First-principles data

Q: What does DFT (PBEsol) give for a (100) slab of CaRhAsF in P4/nmm, tetragonal (10.0 Å film)?
A: The E_surf is 0.92 J/m^2.

Q: What does r²SCAN+SOC give for a (101̄0) slab of MgPd₃Cu₂ in P3̄m1, trigonal (14.7 Å film) (remark: doubtful: it includes the strain energy of another functional's geometry)?
A: The E_surf is 1.74 J/m^2.

Task: estimate the DFT (PBEsol) result for a (112̄0) slab of Cu₃Al₄ in R3m, rhombohedral (4.1 Å film) (remark: doubtful: the cells may differ in a second way, such as a distortion that only some of them made, so their differences needn't come from the stated change).
Answer: E_surf 1.31 J/m^2

Task: estimate the vdW-DF-cx result for a (110) slab of MgPtAs in F4̄3m, cubic (8.6 Å film) (remark: doubtful: it includes the strain energy of another functional's geometry).
Answer: E_surf 1.10 J/m^2

Q: What does r²SCAN+rVV10 give for a (112̄0) slab of HfV₃In₂C₂ in P3m1, trigonal (6.1 Å film)?
A: The E_surf is 2.41 J/m^2.

Q: What does HISS+SOC give for the (010) surface of Y2ScZr3N6 in C2/m (4.9 Å film) (remark: doubtful: it includes the strain energy of another functional's geometry)?
A: The E_surf is 2.77 J/m^2.

Task: estimate the vdW-DF-cx result for a (110) slab of CoNiSi in Pnma, orthorhombic (4.4 Å film) (remark: doubtful: it includes the strain energy of another functional's geometry).
Answer: E_surf 2.76 J/m^2

Q: What does r2SCAN meta-GGA give for a (110) slab of PbHfO₃ in C2/m, monoclinic (14.9 Å film)?
A: The E_surf is 0.62 J/m^2.

Task: estimate the r2SCAN meta-GGA result for a (112̄0) slab of YInSn in P3m1, trigonal (6.9 Å film).
Answer: E_surf 0.74 J/m^2

Task: estimate the SG4 result for the (10-10) surface of Sc3O in R-3c (8.1 Å film) (remark: doubtful: it includes the strain energy of another functional's geometry).
Answer: E_surf 1.38 J/m^2

Task: estimate the HSEsol result for a (100) slab of V₂WCr₃ in Cmmm, orthorhombic (8.3 Å film) (remark: doubtful: it includes the strain energy of another functional's geometry).
Answer: E_surf 3.70 J/m^2

Q: What does DFT (PBEsol) give for a (100) slab of Ba₂TaS₂Se₂ in I4/mmm, tetragonal (7.2 Å film)?
A: The E_surf is 0.61 J/m^2.

Q: What does PBEsol+D3(BJ) give for the (11-20) surface of Zn4SSe3 in P3m1 (3.9 Å film) (remark: doubtful: it includes the strain energy of another functional's geometry)?
A: The E_surf is 0.62 J/m^2.

Q: What does DFT (PBEsol) give for a (101̄0) slab of Sr₆AlSb₂ in P6̄2m, hexagonal (7.5 Å film)?
A: The E_surf is 0.47 J/m^2.

Task: estimate the WC result for a (100) slab of CaAuZn₃ in I4mm, tetragonal (8.1 Å film) (remark: doubtful: it includes the strain energy of another functional's geometry).
Answer: E_surf 1.25 J/m^2

Q: What does r2SCAN meta-GGA give for a (110) slab of CdSbO₂Cl in P2₁/m, monoclinic (6.6 Å film)?
A: The E_surf is 0.42 J/m^2.

Task: estimate the r2SCAN meta-GGA result for a (010) slab of GeSiC in Cm, monoclinic (9.9 Å film) (remark: doubtful: the cells may differ in a second way, such as a distortion that only some of them made, so their differences needn't come from the stated change).
Answer: E_surf 1.19 J/m^2

Task: estimate the HISS result for a (100) slab of La₅In₃ in I4/mcm, tetragonal (12.7 Å film) (remark: doubtful: it includes the strain energy of another functional's geometry).
Answer: E_surf 1.03 J/m^2

Q: What does PBEsol+D3(BJ) give for the (110) surface of PbSbO2I in P21/m (11.0 Å film) (remark: doubtful: it includes the strain energy of another functional's geometry)?
A: The E_surf is 0.65 J/m^2.

Task: estimate the r2SCAN meta-GGA result for a (100) slab of BaMg₂PtAu in I4mm, tetragonal (4.4 Å film).
Answer: E_surf 0.82 J/m^2

Q: What does DFT-LDA give for a (001) slab of Ta₃Al in Cmcm, orthorhombic (9.3 Å film) (remark: doubtful: it includes the strain energy of another functional's geometry)?
A: The E_surf is 2.52 J/m^2.

Task: estimate the r2SCAN meta-GGA result for the (100) surface of Pt7Ga2Sn in I4/mmm (8.1 Å film).
Answer: E_surf 1.67 J/m^2

Q: What does r2SCAN meta-GGA give for a (112̄0) slab of Ba₂AuN in R3̄m, rhombohedral (18.0 Å film)?
A: The E_surf is 0.49 J/m^2.

Task: estimate the DFT-LDA result for a (001) slab of InAlSe₂ in C2/c, monoclinic (9.8 Å film) (remark: doubtful: it includes the strain energy of another functional's geometry).
Answer: E_surf 0.54 J/m^2